Relaxed structures from a DFT study of RuCp2 adsorbed on β-Si3N4(10-10) with 4.5 NH2 and 4.5 NH per nm²

They can include metastable forms and reference structures, such as a clean host or a free molecule. Learned potentials proposed many of the starting structures, and made any amorphous part.

A slab (C10H40N54RuSi36), relaxed in r2SCAN+rVV10 with the first 48 atoms held:
141
Lattice="11.5584 0 0 -1.5723 11.451 0 0 0 30" pbc="T T F"
H 10.957 0.417 5
H 8.768 2.325 5
H 6.58 4.234 5
H 4.391 6.143 5
H 2.203 8.051 5
H 0.014 9.96 5
H 4.838 0.961 6.159
H 2.649 2.869 6.159
H 0.461 4.778 6.159
H 9.831 6.686 6.159
H 7.642 8.595 6.159
H 5.454 10.504 6.159
Si 10.872 0.317 6.477
Si 8.683 2.225 6.477
Si 6.495 4.134 6.477
Si 4.306 6.042 6.477
Si 2.118 7.951 6.477
Si -0.071 9.859 6.477
N 5.232 0.477 6.955
N 9.247 0.663 6.975
N 3.044 2.386 6.955
N 7.058 2.571 6.975
N 0.855 4.294 6.955
N 4.87 4.48 6.975
N 10.225 6.203 6.955
N 2.681 6.388 6.975
N 8.037 8.111 6.955
N 0.493 8.297 6.975
N 5.848 10.02 6.955
N 9.863 10.205 6.975
N 0.355 1.511 7.179
N 9.725 3.42 7.179
N 7.536 5.328 7.179
N 5.348 7.237 7.179
N 3.159 9.145 7.179
N 0.971 11.054 7.179
Si 1.998 1.187 7.629
Si -0.191 3.095 7.629
Si 9.18 5.003 7.629
Si 6.991 6.912 7.629
Si 4.803 8.82 7.629
Si 2.614 10.729 7.629
Si 6.138 1.516 7.997
Si 3.95 3.425 7.997
Si 1.761 5.333 7.997
Si -0.427 7.242 7.997
Si 8.943 9.15 7.997
Si 6.754 11.059 7.997
N 7.253 0.603 8.946
N 5.063 2.508 8.949
N 2.875 4.417 8.946
N 0.684 6.321 8.941
N 10.049 8.231 8.942
N 7.872 10.149 8.94
N 2.125 1.263 9.359
N -0.062 3.177 9.358
N 9.308 5.087 9.358
N 7.112 6.989 9.358
N 4.922 8.897 9.361
N 2.741 10.808 9.361
Si 3.242 0.341 10.314
Si 1.054 2.253 10.309
Si 10.424 4.164 10.308
Si 8.232 6.07 10.308
Si 6.042 7.979 10.309
Si 3.855 9.886 10.317
Si 7.371 0.723 10.673
Si 5.184 2.634 10.677
Si 2.996 4.545 10.673
Si 0.805 6.448 10.665
Si 10.171 8.361 10.665
Si 7.991 10.27 10.665
N 2.44 6.121 11.149
N 0.247 8.025 11.108
N 9.005 0.39 11.152
N 6.817 2.298 11.161
N 4.629 4.211 11.153
N 9.624 9.939 11.152
N 4.144 1.42 11.303
N 1.952 3.332 11.306
N -0.235 5.239 11.308
N 9.131 7.148 11.307
N 6.964 9.045 11.297
N 4.777 10.948 11.304
N 0.158 1.214 11.368
N 9.53 3.121 11.365
N 7.337 5.03 11.366
N 5.15 6.946 11.384
N 2.959 8.856 11.395
N 0.781 10.753 11.385
Si 10.089 1.548 11.841
Si 7.904 3.461 11.849
Si 1.315 9.164 11.841
Si 5.71 5.367 11.854
Si 3.517 7.275 11.864
Si -0.849 11.096 11.86
H 7.422 8.539 12.047
H 2.308 2.892 12.145
H 0.149 4.781 12.124
H 9.503 6.699 12.134
H 5.157 10.5 12.131
H 4.431 1.03 12.192
N 1.161 8.815 13.529
N 10.046 1.294 13.553
N 7.869 3.235 13.563
N 5.668 5.122 13.566
N 3.448 7.019 13.573
H 3.386 10.38 13.55
N -0.877 10.867 13.57
H 6.589 1.056 13.722
H 6.152 8.034 13.685
H 7.798 10.174 13.702
H 0.199 8.937 13.832
H 4.764 5.389 13.948
H 2.5 7.172 13.908
H 9.124 1.445 13.95
H 6.979 3.529 13.96
H 9.824 11.203 13.996
H 10.707 1.866 14.067
H 8.614 3.715 14.054
H 6.378 5.648 14.064
H 4.048 7.646 14.103
H 1.731 9.375 14.149
H -0.082 11.255 14.061
C 3.711 10.841 14.471
C 6.164 0.511 14.552
C 6.525 8.539 14.564
C 7.403 9.667 14.567
Ru 5.522 10.229 15.51
C 3.379 10.439 15.806
C 6.382 0.8 15.932
C 6.227 8.207 15.922
C 7.65 10.029 15.925
H 2.734 9.621 16.093
H 7.003 1.594 16.317
H 5.592 7.399 16.255
H 8.277 10.842 16.256
C 4.061 11.313 16.708
C 6.923 9.129 16.764
H 6.904 9.14 17.842
H 4.014 11.271 17.785

A slab (C10H40N54RuSi36), relaxed in r2SCAN+rVV10 with the first 48 atoms held:
141
Lattice="11.5584 0 0 -1.5723 11.451 0 0 0 30" pbc="T T F"
H 10.957 0.417 5
H 8.768 2.325 5
H 6.58 4.234 5
H 4.391 6.143 5
H 2.203 8.051 5
H 0.014 9.96 5
H 4.838 0.961 6.159
H 2.649 2.869 6.159
H 0.461 4.778 6.159
H 9.831 6.686 6.159
H 7.642 8.595 6.159
H 5.454 10.504 6.159
Si 10.872 0.317 6.477
Si 8.683 2.225 6.477
Si 6.495 4.134 6.477
Si 4.306 6.042 6.477
Si 2.118 7.951 6.477
Si -0.071 9.859 6.477
N 5.232 0.477 6.955
N 9.247 0.663 6.975
N 3.044 2.386 6.955
N 7.058 2.571 6.975
N 0.855 4.294 6.955
N 4.87 4.48 6.975
N 10.225 6.203 6.955
N 2.681 6.388 6.975
N 8.037 8.111 6.955
N 0.493 8.297 6.975
N 5.848 10.02 6.955
N 9.863 10.205 6.975
N 0.355 1.511 7.179
N 9.725 3.42 7.179
N 7.536 5.328 7.179
N 5.348 7.237 7.179
N 3.159 9.145 7.179
N 0.971 11.054 7.179
Si 1.998 1.187 7.629
Si -0.191 3.095 7.629
Si 9.18 5.003 7.629
Si 6.991 6.912 7.629
Si 4.803 8.82 7.629
Si 2.614 10.729 7.629
Si 6.138 1.516 7.997
Si 3.95 3.425 7.997
Si 1.761 5.333 7.997
Si -0.427 7.242 7.997
Si 8.943 9.15 7.997
Si 6.754 11.059 7.997
N 7.25 0.596 8.941
N 5.056 2.506 8.942
N 2.879 4.424 8.941
N 0.687 6.328 8.945
N 10.056 8.233 8.949
N 7.868 10.143 8.946
N 2.12 1.264 9.358
N -0.071 3.172 9.361
N 9.307 5.082 9.361
N 7.119 6.989 9.359
N 4.932 8.903 9.357
N 2.743 10.813 9.358
Si 3.239 0.344 10.308
Si 1.049 2.253 10.309
Si 10.421 4.16 10.317
Si 8.235 6.066 10.314
Si 6.048 7.979 10.309
Si 3.859 9.889 10.308
Si 7.371 0.723 10.665
Si 5.178 2.636 10.665
Si 2.998 4.544 10.665
Si 0.806 6.448 10.673
Si 10.177 8.359 10.677
Si 7.989 10.27 10.673
N 9.005 0.395 11.149
N 6.813 2.299 11.11
N 4.631 4.213 11.153
N 2.44 6.115 11.152
N 0.252 8.023 11.161
N 9.621 9.936 11.152
N 4.139 1.422 11.307
N 1.972 3.319 11.297
N -0.215 5.222 11.304
N 9.138 7.144 11.303
N 6.946 9.057 11.306
N 4.758 10.964 11.308
N 0.157 1.22 11.383
N 9.525 3.13 11.394
N 7.347 5.027 11.383
N 5.151 6.939 11.367
N 2.965 8.846 11.365
N 0.772 10.755 11.365
Si 7.881 3.438 11.842
Si 3.523 7.273 11.841
Si 1.338 9.186 11.848
Si 10.083 1.549 11.864
Si 5.717 5.37 11.859
Si -0.855 11.092 11.853
H 2.432 2.811 12.044
H 4.514 0.971 12.132
H 0.168 4.771 12.129
H 7.304 8.615 12.143
H 5.146 10.503 12.122
H 9.43 6.752 12.189
N 7.73 3.092 13.53
N 10.014 1.292 13.573
H 9.972 4.653 13.564
N 5.691 5.144 13.57
N 3.482 7.019 13.553
N 1.304 8.96 13.562
N -0.897 10.845 13.565
H 1.172 2.29 13.673
H 2.833 4.42 13.706
H 0.062 6.765 13.74
H 6.771 3.223 13.838
H 9.066 1.442 13.909
H 2.56 7.17 13.95
H 9.757 11.115 13.947
H 4.835 5.483 13.996
H 0.413 9.25 13.958
H 10.611 1.923 14.103
H 8.311 3.645 14.147
H 6.487 5.535 14.057
H 4.141 7.593 14.067
H 2.047 9.441 14.054
H -0.187 11.368 14.064
C 10.306 5.106 14.486
C 1.55 2.787 14.555
C 2.435 3.908 14.567
C -0.362 6.219 14.569
Ru 0.558 4.475 15.516
C 9.976 4.701 15.82
C 1.25 2.444 15.911
C 2.685 4.257 15.928
C -0.136 6.5 15.949
H 9.324 3.887 16.105
H 0.61 1.638 16.238
H 3.316 5.065 16.266
H 0.492 7.287 16.336
C 10.669 5.565 16.723
C 1.952 3.355 16.76
H 1.934 3.358 17.839
H 10.626 5.519 17.8

A slab (C10H40N54RuSi36), relaxed in r2SCAN+rVV10 with the first 48 atoms held:
141
Lattice="11.5584 0 0 -1.5723 11.451 0 0 0 30" pbc="T T F"
H 10.957 0.417 5
H 8.768 2.325 5
H 6.58 4.234 5
H 4.391 6.143 5
H 2.203 8.051 5
H 0.014 9.96 5
H 4.838 0.961 6.159
H 2.649 2.869 6.159
H 0.461 4.778 6.159
H 9.831 6.686 6.159
H 7.642 8.595 6.159
H 5.454 10.504 6.159
Si 10.872 0.317 6.477
Si 8.683 2.225 6.477
Si 6.495 4.134 6.477
Si 4.306 6.042 6.477
Si 2.118 7.951 6.477
Si -0.071 9.859 6.477
N 5.232 0.477 6.955
N 9.247 0.663 6.975
N 3.044 2.386 6.955
N 7.058 2.571 6.975
N 0.855 4.294 6.955
N 4.87 4.48 6.975
N 10.225 6.203 6.955
N 2.681 6.388 6.975
N 8.037 8.111 6.955
N 0.493 8.297 6.975
N 5.848 10.02 6.955
N 9.863 10.205 6.975
N 0.355 1.511 7.179
N 9.725 3.42 7.179
N 7.536 5.328 7.179
N 5.348 7.237 7.179
N 3.159 9.145 7.179
N 0.971 11.054 7.179
Si 1.998 1.187 7.629
Si -0.191 3.095 7.629
Si 9.18 5.003 7.629
Si 6.991 6.912 7.629
Si 4.803 8.82 7.629
Si 2.614 10.729 7.629
Si 6.138 1.516 7.997
Si 3.95 3.425 7.997
Si 1.761 5.333 7.997
Si -0.427 7.242 7.997
Si 8.943 9.15 7.997
Si 6.754 11.059 7.997
N 7.254 0.605 8.942
N 2.873 4.416 8.946
N 0.684 6.321 8.944
N 10.051 8.233 8.946
N 7.873 10.147 8.939
N 5.065 2.508 8.951
N 2.122 1.265 9.36
N -0.066 3.176 9.357
N 9.304 5.081 9.359
N 7.113 6.99 9.357
N 4.922 8.899 9.359
N 2.742 10.811 9.36
Si 3.243 0.346 10.312
Si 1.05 2.255 10.309
Si 10.42 4.157 10.312
Si 8.228 6.066 10.307
Si 6.038 7.975 10.305
Si 3.855 9.889 10.313
Si 7.368 0.728 10.668
Si 5.193 2.636 10.682
Si 2.993 4.541 10.674
Si 0.804 6.444 10.669
Si 10.171 8.356 10.672
Si 7.989 10.259 10.662
N 8.998 0.374 11.139
N 4.625 4.209 11.15
N 0.246 8.022 11.125
N 6.83 2.301 11.172
N 2.437 6.118 11.153
N 9.621 9.935 11.165
N 4.154 1.415 11.302
N 1.952 3.328 11.303
N -0.242 5.239 11.3
N 9.123 7.148 11.308
N 6.959 9.039 11.301
N 4.782 10.945 11.304
N 0.146 1.218 11.369
N 9.531 3.111 11.374
N 7.324 5.03 11.355
N 5.144 6.943 11.374
N 2.958 8.856 11.387
N 0.777 10.754 11.373
Si 10.068 1.535 11.826
Si 1.318 9.17 11.839
Si 7.911 3.488 11.88
Si 5.704 5.365 11.85
Si 3.515 7.275 11.859
Si -0.85 11.103 11.856
H 7.447 8.503 12.011
H 5.222 10.454 12.076
H 4.451 1.016 12.184
H 2.283 2.907 12.161
H 0.058 4.838 12.178
H 9.463 6.709 12.155
N 9.938 1.234 13.524
N 1.188 8.853 13.536
H 6.764 1.008 13.643
N 7.946 3.484 13.594
N 5.666 5.124 13.557
N 3.459 7.034 13.572
H 3.549 10.346 13.569
N -0.849 10.906 13.574
H 6.256 7.915 13.697
H 8.079 9.898 13.685
H 9.148 0.734 13.911
H 2.52 7.21 13.92
H 0.235 8.975 13.862
H 8.507 2.763 14.018
H 4.779 5.416 13.959
H -0.02 11.272 14.025
H 9.888 11.313 14.005
H 7.051 3.598 14.052
H 6.42 5.576 14.06
H 4.083 7.651 14.085
H 1.778 9.419 14.133
H 10.398 1.817 14.207
C 6.392 0.471 14.503
C 3.918 10.815 14.47
C 6.654 8.415 14.568
C 7.608 9.477 14.559
Ru 5.747 10.182 15.475
C 3.62 10.446 15.82
C 6.658 0.781 15.871
C 6.321 8.133 15.928
C 7.863 9.853 15.912
H 2.97 9.644 16.138
H 7.293 1.578 16.229
H 8.552 10.618 16.238
H 5.629 7.377 16.269
C 4.344 11.323 16.686
C 7.067 9.024 16.759
H 7.037 9.061 17.837
H 4.33 11.303 17.764
